DFT results

LAK on r2SCAN geometries gives a Ga atom (bonded to 4 O at 1.81 to 1.90 Å) (the highest in coupling of 3 such) in amorphous In-Ga-Zn-O (In:Ga:Zn = 1:4:1) (defect-free, quenched sample 6) (remark: such values missed their lab check; a learned potential made the glass) a ⁷¹Ga NMR quadrupolar coupling parameter C_Q of 15.3 MHz.
DFT (r2SCAN) predicts that a Zn atom (bonded to 4 O; 3.24 Å from the defect) at an O vacancy holding one H (charge +1; as H on metal; the missing O was bonded to 2 In and 2 Zn; nearest metals Zn at 2.0 Å, Zn at 2.0 Å, In at 2.2 Å, In at 2.9 Å and Zn at 3.2 Å) in a-InZnO (In:Zn = 1:5) (remark: such values missed their lab check; a learned potential made the glass) has a ⁶⁷Zn quadrupolar coupling constant C_Q of 18.6 MHz and an EFG tensor asymmetry of 0.74.
r2SCAN with HSE06 band edges predicts that substitutional B on the O site in MgZnO2 (#26) (an ordered alloy, on the 2a site with 2 Mg + 2 Zn neighbours at a mean 1.98 Å) (remark: the host's gap may be too narrow) has a (+2/+1) double donor level above the valence band of 2.85 eV and a (+2/+1) double donor level below the conduction band of 1.01 eV.
rev-vdW-DF2 predicts that the band of the Al-Mo stretch of Mo bonded to four Al and four Cl (mixed with the motion of the slab's own bonds; Al-Cl stretch of Cl bonded to Al and Mo; one mode per cell) at the reacting site after the step MoCl5 → MoCl4* + Cl* on Al(111) with no preadsorbed species (1.1 nm² cell) (remark: such values missed their lab check in r2SCAN+rVV10; the product may have lower forms) has a wave number (harmonic) of 331 cm^-1.
r2SCAN on HSE06 geometries gives a B-on-N antisite next to a B-on-N antisite in h-boron nitride (#194) (at the measured lattice, charge +1, spin 1/2, about Cs symmetry, nucleus: B with 2 N at 1.41 to 1.42 Å and 1 B at 1.62 Å, 1.62 Å from the atom with the most spin, mean of 2 alike) (remark: in a test radical the isotropic part was over 25% off the all-electron value) an isotropic hyperfine parameter a for ¹¹B of -12.3 MHz and a b(¹¹B) (A∥ = a + 2b) of -0.95 MHz.
PBEsol ΔSCF on r2SCAN+rVV10 geometries gives an I atom (bonded to Si, and to Ga of the surface; one of 2 alike) of intact adsorbed SiH2I2 on bare GaN(10-10) surface (coverage 1.01 per nm²) (remark: its lab check passed, but had no case like this; at best metastable, as a reacted form is lower) a BE(I 3d5/2) relative to E_vac of the surface prior to adsorption (single-line experimental calibration) of 626.34 eV.
ωB97M-V/SMD//B3LYP-D4 with no outer waters predicts that [Sn(NO3)(OH)(H2O)] in aqueous solution (roughly pyramidal, with the ion at the apex, singlet, ligand bound by 2 O; ligand, in any protonation state: nitrate) has a partial charge on Sn from IAO population analysis of 1.17 e, an IAO fragment charge of the NO3 ligand of -0.74 e, a q_IAO(H2O ligand) of 0.17 e, a net IAO charge on coordinated hydroxide of -0.59 e and a charge of the most positive hydrogen atom in the intrinsic atomic orbital basis of 0.440 e.
DD-RSH-CAM gives an interstitial Co atom in CuAu-ordered GaAlAs2 (an ordered alloy) (remark: a lower state may be missing; less sure for a partly filled d or f shell; this method missed its lab check) a (+2/+1) double donor level above the valence band of 0.43 eV and a (+2/+1) double donor level below the conduction band of 1.58 eV.
DFT (r2SCAN) predicts that near-interface Hf_Si in the HfO2/Si(001) system (1.3 Å into the Si from interface 2, the lower (001) face of Si against HfO2, at a site bonded to 4 Si) (remark: one site in one model; one charge is only metastable; includes a wider rearrangement of the stack; its depth differs with its charge) has a +1/0 CTL with respect to the VBM of Si of -0.09 eV.
RPBE-D3(0) on r2SCAN+rVV10 geometries predicts that a single Si atom on pristine freestanding graphene (remark: r2SCAN+rVV10 missed the one such barrier measured; bonds of the sheet break open; partly strain, at r2SCAN+rVV10's lattice constant) has a transition-state energy ETS for penetration (isolated-atom reference) of 5.60 eV.
r2SCAN+rVV10//rev-vdW-DF2 gives the reaction MoO2I2* → MoO2I* + I* on Mo(321) precovered with 16.2 B per nm² (1.11 nm² cell) (remark: the same calculation in rev-vdW-DF2 missed its lab check on clean surfaces' barriers; it may split as it lands; the search may have missed a lower arrangement of the layer; no saddle was found on the path) an energy barrier of the proposed pathway from the adsorbed reactant of 0.22 eV.
hybrid DFT (HSE06) gives a P vacancy with added H near the interface of Al2O3 on In-terminated InP(001) (2.0 Å into the InP from interface 1, the upper cation-terminated (001) face of InP against Al2O3) (remark: one site in one model; the passivant doesn't stay bonded at the defect; its depth differs with its charge) a net magnetic moment (spin only) in charge state +2 of 0.00 μ_B, a d(H–O), shortest bond of the H atom, q = +2 of 0.979 Å and an IAO charge on the hydrogen atom (q = +2) of 0.38 e.